Relaxed structures from a DFT study of these cases:
- Ni in place of one Si atom in the top plane of the Mo/Si-terminated tetragonal MoSi2(110) surface
- Ni in place of one Si atom 2.3 Å below the Mo/Si-terminated tetragonal MoSi2(110) surface
- Ni in place of one Si atom 4.5 Å below the Mo/Si-terminated tetragonal MoSi2(110) surface

They can include metastable forms, forms that only their symmetry keeps from distorting, and reference structures, such as a clean host or a free molecule. Many lattices were held, and may come from another functional. Learned potentials proposed many of the starting structures, and made any amorphous part.

A slab (18 Mo, 1 Ni and 35 Si atoms), relaxed in rev-vdW-DF2 with the first 18 atoms held:
54
Lattice="7.8727 0 0 -3.9298 6.8142 0 0 0 24.9" pbc="T T F"
Si -0.647 1.121 5.5
Mo 1.969 1.136 5.5
Si 4.585 1.15 5.5
Mo -1.965 3.407 5.5
Si 0.651 3.421 5.5
Si 3.292 3.393 5.5
Si -3.283 5.693 5.5
Si -0.642 5.664 5.5
Mo 1.974 5.678 5.5
Mo 0 0 7.773
Si 2.616 0.014 7.773
Si -1.318 2.286 7.773
Si 1.322 2.257 7.773
Mo 3.938 2.271 7.773
Si -2.612 4.529 7.773
Mo 0.004 4.543 7.773
Si 2.62 4.557 7.773
Si 1.327 6.8 7.773
Mo 1.969 1.137 10.035
Si 4.587 1.147 10.047
Mo -1.965 3.407 10.037
Si 0.653 3.419 10.048
Si -3.281 5.69 10.05
Mo 1.973 5.679 10.035
Si -0.648 1.124 10.054
Si 3.289 3.397 10.051
Si -0.645 5.669 10.051
Si 2.616 0.005 12.327
Si -1.314 2.279 12.329
Si 1.317 2.263 12.315
Mo 3.937 2.269 12.301
Si -2.616 4.536 12.323
Mo 0.008 4.543 12.301
Si 2.629 4.553 12.327
Mo -3.928 6.811 12.306
Si 1.325 6.807 12.315
Mo -1.96 3.398 14.542
Si -0.647 1.121 14.61
Mo 1.972 1.142 14.556
Si 4.584 1.145 14.606
Si 0.656 3.42 14.606
Si 3.301 3.4 14.608
Si -0.654 5.66 14.608
Mo 1.967 5.679 14.556
Si -3.269 5.669 14.665
Si 2.613 0.005 16.848
Si -1.346 2.333 16.842
Si 1.321 2.255 16.847
Mo 3.94 2.299 16.762
Mo -0.02 4.555 16.762
Si 2.63 4.555 16.848
Mo -3.918 6.794 16.779
Si 1.329 6.8 16.847
Ni -2.627 4.555 16.991

A slab (18 Mo, 1 Ni and 35 Si atoms), relaxed in rev-vdW-DF2 with the first 18 atoms held:
54
Lattice="7.8727 0 0 -3.9298 6.8142 0 0 0 24.9" pbc="T T F"
Si -0.647 1.121 5.5
Mo 1.969 1.136 5.5
Si 4.585 1.15 5.5
Mo -1.965 3.407 5.5
Si 0.651 3.421 5.5
Si 3.292 3.393 5.5
Si -3.283 5.693 5.5
Si -0.642 5.664 5.5
Mo 1.974 5.678 5.5
Mo 0 0 7.773
Si 2.616 0.014 7.773
Si -1.318 2.286 7.773
Si 1.322 2.257 7.773
Mo 3.938 2.271 7.773
Si -2.612 4.529 7.773
Mo 0.004 4.543 7.773
Si 2.62 4.557 7.773
Si 1.327 6.8 7.773
Si -0.649 1.125 10.05
Mo 1.969 1.137 10.03
Si 0.654 3.416 10.042
Mo 5.908 3.405 10.025
Mo 1.975 5.677 10.025
Si 4.586 1.144 10.059
Si 3.29 3.396 10.05
Si -3.278 5.689 10.059
Si -0.65 5.678 10.058
Si 1.316 2.269 12.312
Mo 3.944 2.274 12.294
Si 6.557 2.275 12.318
Si -2.594 4.539 12.335
Mo 0.007 4.538 12.267
Si 2.629 4.55 12.319
Si 1.309 6.79 12.335
Mo 3.938 6.81 12.294
Si -1.291 6.789 12.437
Mo 1.91 1.239 14.544
Si 4.503 1.061 14.59
Si 7.212 1.118 14.599
Si 3.302 3.403 14.599
Mo 5.883 3.361 14.56
Si 0.59 3.527 14.592
Si -3.165 5.719 14.59
Ni -0.68 5.73 14.638
Mo 2.026 5.677 14.56
Si -1.279 6.769 16.659
Si 1.334 2.237 16.829
Mo 3.94 2.245 16.768
Si 6.545 2.271 16.838
Si -2.576 4.496 16.812
Mo 0.03 4.499 16.822
Si 2.637 4.558 16.838
Mo -3.908 6.8 16.768
Si 1.338 6.753 16.813

A slab (18 Mo, 1 Ni and 35 Si atoms), relaxed in rev-vdW-DF2 with the first 18 atoms held:
54
Lattice="7.8727 0 0 -3.9298 6.8142 0 0 0 24.9" pbc="T T F"
Si -0.647 1.121 5.5
Mo 1.969 1.136 5.5
Si 4.585 1.15 5.5
Mo -1.965 3.407 5.5
Si 0.651 3.421 5.5
Si 3.292 3.393 5.5
Si -3.283 5.693 5.5
Si -0.642 5.664 5.5
Mo 1.974 5.678 5.5
Mo 0 0 7.773
Si 2.616 0.014 7.773
Si -1.318 2.286 7.773
Si 1.322 2.257 7.773
Mo 3.938 2.271 7.773
Si -2.612 4.529 7.773
Mo 0.004 4.543 7.773
Si 2.62 4.557 7.773
Si 1.327 6.8 7.773
Mo 1.966 1.138 10.021
Mo -1.965 3.411 10.021
Si 3.283 3.408 10.044
Mo 1.979 5.67 9.988
Si 7.208 1.112 10.066
Si 0.645 3.412 10.053
Si -3.272 5.693 10.053
Si -0.625 5.675 10.066
Si 4.604 1.118 10.165
Mo 0.056 0.014 12.305
Si 2.757 0.039 12.309
Ni 5.213 0.061 12.311
Si 6.463 2.176 12.309
Si 1.304 2.277 12.306
Mo 3.883 2.368 12.306
Mo -0.036 4.502 12.305
Si -2.62 4.555 12.306
Si 2.558 4.666 12.306
Si 4.596 1.132 14.477
Mo 1.963 1.141 14.564
Si 7.218 1.104 14.569
Mo -1.966 3.415 14.564
Si 0.644 3.42 14.586
Si 3.284 3.406 14.584
Si -3.279 5.698 14.586
Si -0.624 5.663 14.569
Mo 1.98 5.667 14.606
Mo 3.944 2.261 16.733
Mo 0.003 -0.001 16.77
Si 2.61 0.021 16.811
Si 1.34 2.24 16.846
Si -1.321 2.294 16.811
Mo 0.003 4.539 16.77
Si 5.267 4.505 16.846
Si 1.332 6.791 16.834
Si 2.616 4.564 16.866
